{"formula": "inverse perovskite Sr3GeO", "sg": "Pnma", "case": "(1 2 1)-oriented surface", "xc": "r²SCAN", "surface energy per unit area [J m-2]": 0.69}
{"formula": "anti-rutile Ti2N", "case": "(1 1 1)-oriented surface", "xc": "r²SCAN", "surface energy per unit area [J m-2]": 2.49}
{"formula": "MgNi2F6", "sg": "P42/mnm", "case": "(1 1 0)-oriented surface", "xc": "r2SCAN+U", "surface energy per unit area [J m-2]": 0.76}
{"formula": "CeGaSbO6", "sg": "P312", "case": "(11-20)-oriented surface", "xc": "r²SCAN", "surface energy per unit area [J m-2]": 1.23}
{"formula": "SrCa2P2", "sg": "P-3m1", "case": "(01-11)-oriented surface", "xc": "r²SCAN", "remark": "perhaps lowered by a distortion", "surface energy per unit area [J m-2]": 0.74}
{"formula": "CuIn3P2Se2", "sg": "P-4m2", "case": "(001) surface", "xc": "r²SCAN", "surface energy per unit area [J m-2]": 0.25}
{"formula": "Fe5Ir", "sg": "Cmmm", "case": "(1 1 1)-oriented surface", "xc": "r²SCAN", "surface energy per unit area [J m-2]": 2.58}
{"formula": "Sn3Te4", "sg": "Pm-3m", "case": "(1 0 0)-oriented surface", "xc": "r2SCAN+rVV10", "remark": "perhaps lowered by a distortion", "surface energy per unit area [J m-2]": 0.23}
{"formula": "ordered Zr0.2Ti0.8C", "sg": "C2/m", "case": "(1 0 1)-oriented surface", "xc": "r²SCAN", "surface energy per unit area [J m-2]": 1.73}
{"formula": "HfCu", "sg": "Cmcm", "case": "(0 0 1)-oriented surface", "xc": "r2SCAN+rVV10", "surface energy per unit area [J m-2]": 2.26}
{"formula": "In4SnSe8", "sg": "P-4", "case": "(1 0 0)-oriented surface", "xc": "r2SCAN+rVV10", "surface energy per unit area [J m-2]": 0.57}
{"formula": "Ba5Nb2O10", "sg": "Cmc21", "case": "(1 1 0)-oriented surface", "xc": "r²SCAN", "surface energy per unit area [J m-2]": 0.76}
{"formula": "SnBr2", "sg": "Pnma", "case": "(1 0 2)-oriented surface", "xc": "r2SCAN+rVV10", "surface energy per unit area [J m-2]": 0.22}
{"formula": "La4O4S3", "sg": "Amm2", "case": "(1 0 1)-oriented surface", "xc": "r²SCAN", "surface energy per unit area [J m-2]": 0.75}
{"formula": "BaSrZrSnO6", "sg": "F-43m", "case": "(2 1 1)-oriented surface", "xc": "r²SCAN", "surface energy per unit area [J m-2]": 1.50}
{"formula": "NdZnGa3", "sg": "I-4m2", "case": "(1 0 3)-oriented surface", "xc": "r²SCAN", "surface energy per unit area [J m-2]": 0.86}
{"formula": "ordered In0.75Ga0.25P", "sg": "P-43m", "case": "(2 1 0)-oriented surface", "xc": "r²SCAN", "surface energy per unit area [J m-2]": 0.98}
{"formula": "Ag2AsSe3", "sg": "P-1", "case": "(0 1 -1)-oriented surface", "xc": "r²SCAN", "remark": "perhaps lowered by a distortion", "surface energy per unit area [J m-2]": 0.15}
{"formula": "ThAgSn2", "sg": "P4/mmm", "case": "(1 0 0)-oriented surface", "xc": "r²SCAN", "surface energy per unit area [J m-2]": 0.89}
{"formula": "Sr2Pd3In", "sg": "R-3m", "case": "(01-12)-oriented surface", "xc": "r²SCAN", "surface energy per unit area [J m-2]": 0.82}
{"formula": "Li2La2Si3", "sg": "Cmcm", "case": "(1 1 2)-oriented surface", "xc": "r²SCAN", "surface energy per unit area [J m-2]": 0.99}
{"formula": "ZnZr6N4", "sg": "Cmcm", "case": "(1 3 0)-oriented surface", "xc": "r²SCAN", "surface energy per unit area [J m-2]": 1.65}
{"formula": "W5N6", "sg": "P63/mcm", "case": "(10-13) surface", "xc": "r²SCAN", "surface energy per unit area [J m-2]": 2.79}
{"formula": "Y3U2Ru4", "sg": "I4/mmm", "case": "(0 0 1)-oriented surface", "xc": "r²SCAN", "surface energy per unit area [J m-2]": 1.32}